formula; symmetry; system; theory; remark; κ_L at 200 K [W/m·K]; κ_L at 400 K [W/m·K]; κ_L at 600 K [W/m·K]
corundum (aluminum(III) oxide); -; point defect As_{O}, charge +5, As relaxed off the site, like an interstitial beside a vacancy, no free-carrier scattering, 1e20 defects/cm³, averaged over directions; PBEsol (partly with r²SCAN force constants) + T-matrix and Boltzmann transport; "the same calculation in r2SCAN missed its lab check on dopants that give free carriers; the defect's scattering is probably a little low; rough, as an atom is too loosely held to be harmonic"; 25.7; 15.4; 11.5
MgO; Fm-3m; interstitial H, charge +1, no free-carrier scattering, 1e20 defects/cm³; PBEsol (partly with r²SCAN force constants) + T-matrix and Boltzmann transport; "the same calculation in r2SCAN missed its lab check on dopants that give free carriers; the defect's scattering is probably a little low"; 61.3; 32.4; 21.3
3C-SiC; F-43m; Ag on Si's site, neutral, 3 unpaired electrons, 1e20 defects/cm³; HSE06 (partly with r²SCAN force constants) + T-matrix and Boltzmann transport; "the same calculation in r2SCAN missed its lab check; leaves out scattering by the defect's spin or reorientation; may not be converged in the phonon mesh; from a small supercell, whose images affect the defect strongly"; 264; 171; 127
β-trisilicon tetranitride; -; point defect Ge_{Si}, charge -2, Ge relaxed off the site, like an interstitial beside a vacancy, no free-carrier scattering, 1e20 defects/cm³, averaged over directions; PBEsol (partly with r²SCAN force constants) + T-matrix and Boltzmann transport; "the same calculation in r2SCAN missed its lab check on dopants that give free carriers; the defect's scattering is probably a little low; may not be converged in the phonon mesh; this method makes the pure crystal's conductivity far too high"; 90.8; 52.3; 38.2
zinc-blende GeSi; F-43m; V on Si's site, ordered model, charge -1, 2 unpaired electrons, no free-carrier scattering, 1e20 defects/cm³; HSE06 (partly with r²SCAN force constants) + T-matrix and Boltzmann transport; "the same calculation in r2SCAN missed its lab check on dopants that give free carriers; leaves out scattering by the defect's spin or reorientation; from a small supercell, whose images affect the defect strongly; the real, disordered material conducts heat much less well"; 71.1; 41.3; 31.0
germanium-I; -; point defect P_{Ge}, charge +1, no free-carrier scattering, 1e20 defects/cm³; PBEsol (partly with r²SCAN force constants) + T-matrix and Boltzmann transport; "the same calculation in r2SCAN missed its lab check on dopants that give free carriers; the host's gap nearly or wholly closes in this functional"; 68.2; 32.9; 21.0
zincblende aluminium antimonide; -; point defect Be_{Al}, charge -1, no free-carrier scattering, 1e20 defects/cm³; HSE06 (partly with r²SCAN force constants) + T-matrix and Boltzmann transport; "the same calculation in r2SCAN missed its lab check on dopants that give free carriers; the defect's scattering is probably a little low"; 73.2; 37.2; 24.0
bixbyite diindium trioxide; No. 206; point defect Mg_{In}, C2-symmetric In site, charge +1, no free-carrier scattering, 1e20 defects/cm³; r²SCAN + T-matrix and Boltzmann transport; "this method missed its lab check on dopants that give free carriers; the defect's scattering is probably a little low"; 18.1; 8.63; 5.91
alpha-gallium mononitride; -; point defect Cr_{Ga}, charge +1, 2 unpaired electrons, no free-carrier scattering, 1e20 defects/cm³, averaged over directions; PBEsol (partly with r²SCAN force constants) + T-matrix and Boltzmann transport; "the same calculation in r2SCAN missed its lab check on dopants that give free carriers; the defect's scattering is probably a little low; leaves out scattering by the defect's spin or reorientation; the change in the bonds probably reaches beyond the atoms calculated; from a small supercell, whose images affect the defect strongly"; 287; 129; 83.6
B3 aluminium arsenide; -; point defect Sb_{Al}, charge +2, no free-carrier scattering, 1e20 defects/cm³; PBEsol (partly with r²SCAN force constants) + T-matrix and Boltzmann transport; "the same calculation in r2SCAN missed its lab check on dopants that give free carriers; the defect's scattering is probably a little low; from a small supercell, whose images affect the defect strongly"; 40.4; 23.7; 16.9
diamond cubic elemental silicon; No. 227; point defect Ir_{Si}, charge +1, no free-carrier scattering, 1e20 defects/cm³; HSE06 (partly with r²SCAN force constants) + T-matrix and Boltzmann transport; "the same calculation in r2SCAN missed its lab check on dopants that give free carriers; from a small supercell, whose images affect the defect strongly"; 79.0; 50.1; 37.4
zincblende gallium monophosphide; -; point defect Si_{i}, charge +2, no free-carrier scattering, 1e20 defects/cm³; HSE06 (partly with r²SCAN force constants) + T-matrix and Boltzmann transport; "the same calculation in r2SCAN missed its lab check on dopants that give free carriers; the defect's scattering is probably a little low; from a small supercell, whose images affect the defect strongly"; 86.2; 45.4; 31.4